bare monoclinic HfO2(-111), ordered monolayer of the sulfonic acid C8H18O3S (R-SO3H → RSO3* + H*, R = octyl, H* on a surface anion)
functional: rev-vdW-DF2
remark: this kind of calculation missed its lab check
molecular surface concentration (2.29 or 4.58, whichever has the lower energy per molecule): 2.29 molecules/nm²

the aqueous equilibrium [GeF4(H2O)2] + F⁻ ⇌ [GeF5(H2O)]⁻ + H2O
functional: r²SCAN-D4/SMD//B3LYP-D4 with 12 explicit outer waters
remark: the same calculation in ωB97M-V/SMD missed its lab check; the method's mean absolute error on like measurements is 1.9 log units
log10 of the association constant at 25 °C: 0.3

Si₃₂C₁₆O₄₈H₃₂ supercell representing OSG (SiCOH) with one CH₂ bridge per three oxygen bridges, one H2 molecule
functional: r²SCAN+rVV10
remark: not checked against measurements; the glass is a bond-switching model; in some cells the top is approximate, as no saddle converged
activation energy for permeation, from the gas phase to the top of the easiest path through the glass (median of 5 cells): 0.23 eV
ZPE-corrected Ea for permeation (energy maximum on the lowest-barrier route through the amorphous solid, relative to the free gaseous permeant, median of 5 cells): 0.32 eV
median percolation barrier for diffusion through 5 glass cells, each measured from its deepest site: 0.35 eV
diffusion barrier including zero-point energy, from the lowest-energy site to the top of the easiest path through the glass (median over 5 cells): 0.39 eV

α-quartz SiO₂ (space group No. 154), Ge-on-Si substitution adjacent to a B-on-Si substitution (Ge(Si)–B(Si)), charge +1, spin 1, about C1 symmetry, nucleus: Ge with 4 O at 1.71 to 1.79 Å, part of the defect, 3.55 Å from the atom with the most spin
functional: DD-PBE0 on HSE06 geometries
remark: HSE06, which gave the structure, may spread the hole too far
e²qQ/h of ⁷³Ge: -37.3 MHz
Voronoi spin population of the atom: 0.000 electrons

C on S's site beside a vacancy of S across the layer in free-standing monolayer 2H-WS2
functional: r²SCAN+rVV10
remark: not checked against measurements
pairing energy for neutral pair from neutral constituents (positive if bound): 1.22 eV

β-Si3N4(0001) with 6.0 NH2 and 6.0 NH per nm², band of the Si-N stretch of NH2 bonded to Si (mixed with the motion of the slab's own bonds; 3 modes per cell) at the reacting site before the step N-H* + MoCl5 → N-MoCl4* + HCl, 1.5 nm² cell
functional: r²SCAN+rVV10
average length of the stretching bonds: 1.728 angstrom
Cartesian harmonic force constant k coupling the two atoms along their bond: 20.2 eV/Å²
contrib. of named motion to band: 65 %

GeCl₂(ads) on clean Cu(111), coverage 1.14 × 10¹⁴ cm⁻², molecular state
functional: vdW-DF2
remark: at best metastable, as a reacted form is lower in r2SCAN+rVV10
d_min(Ge_ads-Cu_surf): 2.56 angstrom

MoO2Br2 adsorbed on Si-terminated tetragonal MoSi2(112)
functional: detailed balance with unit sticking on r²SCAN+rVV10//rev-vdW-DF2
remark: the same calculation in rev-vdW-DF2 missed its lab check on binding energies; some starts fell apart, so it may be short-lived
log10 of the rate constant for desorption in s⁻¹ at 200 °C: -16.6
log10 of the rate constant for desorption in s⁻¹ at 300 °C: -10.6
log10 of the rate constant for desorption in s⁻¹ at 400 °C: -6.4

gas-phase dissociative ionization e⁻ + TaCl(NMe2) → TaCl⁺ + NMe2 + 2 e⁻
functional: ωB97M-V//ωB97X-D3(BJ)
remark: not checked against measurements; a ground state's spin is unsure; spin-contaminated
thermodynamic threshold energy at 0 K: 11.79 eV

freestanding (010)-oriented monoclinic Hf₀.₅Zr₀.₅O₂ (P21/c) thin film with a thickness of 8 cation layers, interleaved Hf and Zr atomic planes, adsorbate-free
functional: r²SCAN+rVV10
remark: not checked against measurements
eff. coordination no., cation layer 7 from the higher-vacuum-level side: 6.5
eff. coordination no., cation layer 8 from the higher-vacuum-level side: 5.3

Al₃Ru₂ (space group No. 139), vacancy on the Al sublattice (V(Al)), Wyckoff multiplicity 2, site symmetry 4/mmm
functional: r²SCAN + dilute-defect thermodynamics
remark: this method missed its lab check on diffusion in compounds; uses lower magnetic states in which it wasn't relaxed
apparent defect formation energy at 300 °C, stoichiometric composition: 3.72 eV
effective defect formation energy E_f,eff from the local Arrhenius slope of concentration at 300 °C, off-stoichiometric with 0.2 at.% excess Al: 4.46 eV
effective defect formation energy E_f,eff from the local Arrhenius slope of concentration at 300 °C, off-stoichiometric with 0.2 at.% excess Ru: 2.98 eV

Rh(111) surface, no adsorbates or surface termination groups, reaction SiH2Cl* → SiH2* + Cl* (further dissociation; following SiH2Cl2 → SiH2Cl* + Cl*; the grafted Si is bonded to three Rh of the surface), cell cross-section 0.99 nm² parallel to the surface
functional: r²SCAN+rVV10
remark: r2SCAN+rVV10's magnetism here may be an artefact
Bader atomic charge Q(Rh) of the reacting atom in the transition-state structure: -0.35 e
Bader atomic charge Q(Si) of the reacting atom in the transition-state structure: 1.74 e
Bader atomic charge Q(Cl) of the reacting atom in the transition-state structure: -0.49 e